r2SCAN+rVV10 gives a surface Ti atom (bonded to H and 9 Ti; 0.1 Å below the adsorbate-free surface's top heavy atom) beside reacted iPrOH (split into C3H7O (on Ti) and H (on Ti)) on Ti(0001) (clean surface) (θ = 0.84 nm⁻²) (remark: other products may be lower) an internuclear distance of the titanium-hydrogen bond of 1.84 angstrom, a minimum Ti–Ti bond length of 2.75 angstrom and a longest Ti-Ti bond distance of 2.93 angstrom.
harmonic transition-state theory on optB88-vdW//rev-vdW-DF2 predicts that CH3N(CH2)CH2CH(CH3)O(ads) → CH3NCH2CH(CH3)O(ads) + CH2(ads) on Al/Cu-terminated θ CuAl2(101) (remark: the same calculation in rev-vdW-DF2 missed its lab check on barriers; the surface itself rearranges) has a log10 of the rate constant of the forward reaction in s⁻¹ at 200 °C of 2.2, a log10 of the rate constant of the forward reaction in s⁻¹ at 300 °C of 4.3 and a log10 of the rate constant of the forward reaction in s⁻¹ at 400 °C of 5.7.
HSE06 ΔSCF on r2SCAN+rVV10 geometries predicts that an N atom (in C8H19N2Ta; bonded to 2 C and Ta) of the adsorbed product of the step O-H* + O-Ta(NtBu)(NEt2)2* → (O)2Ta(NtBu)(NEt2)* + HNEt2 (earlier: Ta(NtBu)(NEt2)3 binds at O-H and loses NEt2 as HNEt2) on amorphous InGaZnO4 with 6.9 OH per nm² (coverage 0.86 per nm²) (remark: its lab check passed, but had no case like this; one small patch, and a learned potential made the glass; the surface is metastable, as it has a lower form; the product may have lower forms) has a N 1s binding energy (referenced to the vacuum level of the adsorbate-free surface, calibrated to one measured line) of 402.15 eV.
rev-vdW-DF2 predicts that the band of the Si-O stretch of OH bonded to Si (mixed with the motion of the slab's own bonds; bend of OH bonded to Si; the higher in wavenumber of 2 such; 8 modes per cell) at the reacting site before the step O-MoOCl3* + H → O-MoOCl2* + HCl (earlier: MoOCl4 binds at O-H and loses Cl as HCl) on α-cristobalite SiO2(101) slab bearing 4.9 single silanols (≡Si-OH) per square nanometer of surface (1.6 nm² per periodic cell) (remark: not checked against measurements) has an IR intensity per cell from the dynamic dipole normal to the surface of 750 km/mol.
r2SCAN on r2SCAN+rVV10 geometries gives an F atom (bonded to B, and to Hf of the surface; F-B 1.45 Å, F-surface Hf 2.29 Å) of intact adsorbed BF3 on bare monoclinic HfO2(001) (coverage 0.95 per nm²) (remark: the surface is metastable, as it has a lower form; partly dissociated, with a bond stretched by over 18%; at best metastable, as a reacted form is lower; a bond of the surface opens) a Q_Bader of F (ground state) of -0.82 e, a Bader atomic charge q(F) in the core-hole final state, hole charge counted of -0.03 e and a change in adsorbate Bader electron population from the ground state to the core-hole state (overestimates electron transfer) of 0.18.
r²SCAN predicts that Zr substituting for Mo in amorphous MoN (unweighted average over sites) (remark: not checked against measurements; a learned potential made the glass; some hops differ from the host atom's; sites were chosen for an easy hop of the host's atom) has an E_b(solute–V_Mo), neighbouring pair, positive for attraction of 0.62 eV and an excess activation energy of vacancy-mediated hopping over Mo's own (hop barrier difference less vacancy binding) of -1.00 eV.
LC-ωPBE-D3(BJ)/SMD//B3LYP-D4 gives aqueous-phase scission of the yttrium–oxygen bond in YCl2(H2O)-OY(OH)2(H2O) (a molecular model for Y2O3) by the F⁻ ion (3 additional explicit water molecules, 1 M etchant, pathway in which the metal first binds the incoming group) (remark: this method missed its lab check; the change with temperature is unreliable; the metal has fewer neighbors than in many solids, so may react far more easily than its film; the metal may hold too few waters; ωB97M-V's barriers on metals are below measured ones; forms with a further bridge, which can be much lower, were left out) a lg(k/s⁻¹) per bond from Eyring theory at 80 °C and c(etchant) = 1 mol/L of 5.1.
HSE gives the Al–Al complex (AlZr–AlZr) in monoclinic ZrO2 (charge -1, spin 1/2, about C1 symmetry, nucleus: Zr with 7 O at 2.09 to 2.25 Å, 3.42 Å from the atom with the most spin) (remark: this charge is never the stable one; the sign means little, as η is near 1) a quadrupolar coupling constant of ⁹¹Zr of 24.2 MHz and an asymmetry parameter η of 0.99.
optB88-vdW//rev-vdW-DF2 gives the reaction SiCl2N(CH3)2* → N(CH3)2* + SiCl2* on Sc/Si-terminated ScSi(010) (axes c < a < b) (remark: the same calculation in rev-vdW-DF2 missed its lab check; further bonds break past the saddle) an activation energy from the adsorbed reactant of 0.87 eV.
RPBE on rescaled rev-vdW-DF2 geometries predicts that Ag in place of one Ru atom 2.1 Å below the Al/Ru-terminated RuAl(110) surface (remark: the same calculation in rev-vdW-DF2 missed its lab check on pure metals) has an E_f(Ag_Ru) with respect to solid Ag and Ru of 0.65 eV and a segregation energy ΔE_seg referenced to a like site 4.2 Å beneath the surface (negative values favour this site) of -0.09 eV.
B3LYP-D4/C-PCM predicts that the reaction of aqueous OH⁻ with Si(SiH3)3-Cl (a cluster model of Si after halogen etching) that breaks the Si-Cl bond (direct reaction in 1 M etchant without forming an adduct, 6 extra explicit solvent waters) (remark: this method missed its lab check; rough, as its top isn't a saddle) has a Gibbs free energy at 25 °C of the upper point relative to the lower point (points taken from the ωB97M-V barrier) of 33.8 kJ/mol.
GGA-PBEsol predicts that F diffusion along the Σ13 (431)[-111] symmetric tilt grain boundary in bcc Mo (remark: the same calculation in r2SCAN missed its lab check) has a solute segregation energy from the preferred site in bulk molybdenum (negative for binding) of -2.28 eV.
r2SCAN+rVV10 gives one Ne atom in amorphous Ta2O5 (at one cell's bottleneck, in a ring of 5 Ta and 5 O atoms, centred 1.82 Å from the nearest atom of the undisturbed glass, closest contact Ne to O 2.48 Å) (remark: not checked against measurements; a learned potential made the glass; the top is approximate, as no saddle converged) an activation energy of permeability (peak of the lowest-barrier path across the glass, gas-phase reference) of 0.42 eV, an energy barrier for diffusion along the easiest path through the glass (highest point minus lowest-energy site) of 0.56 eV and a zero-point energy correction to the permeation barrier of 0.03 eV.
HSE gives the Hf–P complex (HfSi–PSi) in beta-Si3N4 (most favourable atomic arrangement for each defect charge) (remark: not checked against measurements) a change in charged-state formation energy at E_F = VBM, q = -1, hydrostatic ΔV/V = -1.5% of 302 meV, a change in charged-state formation energy at E_F = VBM, q = -1, hydrostatic ΔV/V = +1.5% of -307 meV, a formation energy at -2% (001) biaxial strain relative to the unstrained crystal, charge state -1, Fermi level at the valence band maximum of 652 meV, a formation energy at +2% (001) biaxial strain relative to the unstrained crystal, charge state -1, Fermi level at the valence band maximum of -792 meV, a formation energy at -1% strain under [100] uniaxial stress relative to the unstrained crystal, charge state -1, energetically most favourable orientation, Fermi level at the valence band maximum of -30 meV and a formation energy at +1% strain under [100] uniaxial stress relative to the unstrained crystal, charge state -1, energetically most favourable orientation, Fermi level at the valence band maximum of -359 meV.
HSE06 ΔSCF on r2SCAN+rVV10 geometries gives a Ti atom (in C2H8NOTi; bonded to O and N, and to 2 O of the surface) of the adsorbed product of the step (O)2Ti(NMe2)2* + H2O → (O)2Ti(NMe2)(OH)* + HNMe2 (earlier: Ti(NMe2)4 binds at O-H and loses NMe2 as HNMe2, then the grafted group loses NMe2 as HNMe2 to another O-H) on hydroxylated anatase TiO2(001), with 4.7 terminal OH per nm² (coverage 0.78 per nm²) (remark: its lab check passed, but had no case like this; the real surface's full reconstruction is left out; one NMe2 had taken a further hydrogen beforehand, which the equation doesn't show; the product may have lower forms; less sure, as electrons probably drifted into a level that the hole pulls down; less sure for a transition metal in a compound) a Ti 2p3/2 BE shift from the substrate signal of -0.38 eV.
r²SCAN predicts that an In atom (bonded to 5 O; to 6 O without the defect; 2.82 Å from the defect) at interstitial H (charge -1; as H on metal; nearest metals Zn at 1.7 Å, In at 1.9 Å, In at 2.8 Å, Zn at 2.8 Å and Zn at 2.9 Å) in amorphous In-Zn-O with In:Zn = 1:5 (remark: not checked against measurements; a learned potential made the glass; usually not the lowest form at this charge; without the cell's charged background, about 0.2 eV higher per unit of positive charge; with the core hole its sign may differ) has an initial-state chemical shift of the In 1s binding energy from its mean in the defect-free film of -0.01 eV and a defect-induced initial-state shift in the In 1s binding energy of the same atom of -0.02 eV.
r2SCAN+rVV10 predicts that one Ni adatom on the Al(111) surface biaxially compressed by 1.5% has an adatom–Al bond length (shortest) at the most stable site of 2.22 angstrom, a vertical distance above the outermost atom of the clean surface, at the minimum-energy site of 1.40 angstrom, an adatom local spin magnetic moment, magnitude, by Hirshfeld analysis at the energetically most favorable site of 0.00 μ_B and an energy of the hcp hollow relative to the fcc hollow of -0.008 eV.
r2SCAN+rVV10 predicts that lone magnesium atom on a free-standing one-layer 1H-WSe2 membrane with a top-side Se vacancy dimer (adsorbed state for incidence from below) (remark: this method missed its lab check) has a height above the mid-plane of the sheet of -3.51 angstrom.
CCSD(T)//ωB97X-D3(BJ) gives the gas-phase dissociative electron attachment e⁻ + WMe5 → WMe4⁻ + CH3 (remark: not checked against measurements) a thermodynamic threshold (T = 0 K) of 1.48 eV.
r2SCAN with HSE06 band edges predicts that a Ce-for-Al substitution (CeAl) in Al3YN4 (#8) (atomically ordered alloy, substitution at the 2a Wyckoff site, 4 neighbouring N atoms, average site–N distance 1.96 Å) (remark: less sure for a partly filled d or f shell; the host's gap may be too narrow; not checked against measurements) has a trap level E_t − E_v (0/+) of 1.96 eV and a trap depth E_c − E_t (0/+) of 1.75 eV.
r2SCAN+rVV10 predicts that a C atom (bonded to H and 2 O, and to O of the surface) of intact adsorbed HCOOH on C-type (bixbyite) In2O3(111) without adsorbates (θ = 0.56 nm⁻²) (remark: at best metastable, as a reacted form is lower; a bond of the surface opens) has an internuclear distance of the carbon-hydrogen bond of 1.10 angstrom, a minimum C–O bond length of 1.41 angstrom, a longest C–O bond of 1.43 angstrom, a distance from adsorbate C to the bonded surface O atom of 1.36 angstrom and a height h above the top non-H atom of the adsorbate-free slab of 1.3 angstrom.
rev-vdW-DF2//r2SCAN+rVV10 gives the reaction Ge2H6(g) + Cl* → GeH3* + GeH3Cl(g) (exchange with a surface group; the two bonds swap partners) at a surface Sn atom next to Ge on chlorine-passivated germanium (001) surface with 2×1 periodicity (in-plane supercell area 2.56 nm²) (remark: not checked against measurements; other bonds change too) a reaction energy ΔE, separated reactants → separated products of -0.35 eV, an energy change from separated reactants to products still adsorbed on the surface of -0.41 eV and a desorption energy of the volatile product of 0.06 eV.
r2SCAN ΔSCF on r2SCAN+rVV10 geometries predicts that a Cl atom (bonded to Ge of the surface; accepting an H bond from O) of reacted HCl (split into Cl (on Ge) and H2O (with OH from the slab, with no bond to the surface)) on (OH + H)/Ge(100)-(2×1) (one pair per dimer, all OH on one side of the row) (θ = 0.78 nm⁻²) (remark: other products may be lower) has a Cl 2p3/2 binding energy (referenced to the vacuum level of the adsorbate-free surface, calibrated to one measured line) of 203.55 eV.
PBEsol on rescaled r2SCAN geometries predicts that an unsupported Ø 0.44 nm nanowire with [110] axial orientation, made of Al3Os2 (#139) (5 atoms per unit cell, composition Al3Os2) (remark: this method missed its lab check on elements' work functions; partly reconstructed from the ideal cut) has a workfunction ϕ of 4.20 eV.
r2SCAN+rVV10 with HSE06 band edges + a hydrogenic model with r2SCAN's band mass predicts that an interstitial Ag atom (Ag_i) in tellurantimony (Sb2Te3) (remark: an unsure finite-size correction; a lower state may be missing; spin-orbit coupling matters here, and is left out; less sure for a partly filled d or f shell; this method missed its lab check) has a trap level E_t − E_v (0/+) of 0.43 eV and a trap depth E_c − E_t (0/+) of 0.00 eV.
DD-r2SCAN gives a Mo-for-Ga substitution (MoGa) in GaP (overall spin moment 1 μB when the defect charge is 0, 0 μB when it is -1) (remark: such values missed their lab check) an emission FWHM at 0 K for electron capture in charge state 0 of 0.12 eV and a full width at half maximum of the emission band at 0 K for hole capture at charge -1 of 0.12 eV.
PBE0-D3(BJ)//ωB97X-D3(BJ) gives the homogeneous gas reaction in which VOCl3 and SiH(CH3)3 swap ligands to yield VH(O)Cl2 and SiCl(CH3)3 (remark: not checked against measurements) a molar reaction enthalpy Δ_rH at T = 298 K of 20.6 kJ/mol.
r²SCAN gives Si on Ge's site in α-quartz GeO2 (P3121) (charge 0, C2 symmetry, local vibrational mode: the 7th highest of 10, in a phonon gap) (remark: may lie within the host's longitudinal optical band) a kinetic energy distribution (KED) fraction for the Si atom in the defect of 0.32, a KE(O)/KE(mode) for O at 1.62 Å from defect Si (higher ratio of 2 such atoms) of 0.20, a fractional contribution to the mode's kinetic energy from the smaller contributor of 2 oxygen atoms 1.62 Å from the defect's silicon of 0.19, a fractional contribution of a nearby germanium atom to the kinetic energy of the mode (greater of 2 such contributions) of 0.09, a fraction of the mode's kinetic energy on a nearby Ge atom (smaller contribution of 2 such atoms) of 0.09 and a vibration angle of the defect's Si atom with respect to the c-axis of 88 °.
optB88-vdW//rev-vdW-DF2 predicts that the reaction Hf(HN(CH3)2)(N(CH3)2)(NH2)(Cp)* → Hf(N(CH3)2)(NH2)(Cp)* + HN(CH3)2* on Hf/N-terminated HfN(100) (remark: the same calculation in rev-vdW-DF2 missed its lab check; the barrier may be far too high, as the path may not begin at the reactant's lowest pose; no saddle, as the path falls straight to the products) has an activation energy along the proposed path, from the adsorbed reactant of 0.50 eV.
rev-vdW-DF2 predicts that the band of the Si-H stretch of SiH3 bonded to Si (the higher in wavenumber of 2 such; 2 modes per cell) at the reacting site after the step Si2H6(g) → Si2H5* + H* (at the two atoms of one dimer (bare Si and bare Si)) on clean Si0.5Ge0.5(001)-2×1 (2.5 nm² per periodic cell) (remark: not checked against measurements; the product may have lower forms) has an IR intensity per cell from the dynamic dipole normal to the surface of 49 km/mol.
HSE06 on r2SCAN geometries predicts that a Ga atom (bonded to 5 O; 3.58 Å from the defect) at interstitial H (charge -1; as a hydroxyl; nearest metals In at 2.6 Å, In at 2.6 Å, In at 2.8 Å, In at 2.9 Å and In at 3.3 Å) in amorphous In-Ga oxide (In:Ga = 2:1) (remark: such values missed their lab check; a learned potential made the glass; metals trap two of the electrons, and in HSE06 such forms are almost never as stable as charge +1) has a nuclear quadrupole coupling constant C_Q of ⁷¹Ga of 24.8 MHz.
GGA-PBEsol predicts that zinc-blende-type GaN alloyed with Sr and Si at cation fractions of 8.33% and 8.33%, respectively (fully relaxed, single Ga40Sr4Si4N48 SQS) (remark: not checked against measurements) has a lattice constant a of 4.550 angstrom.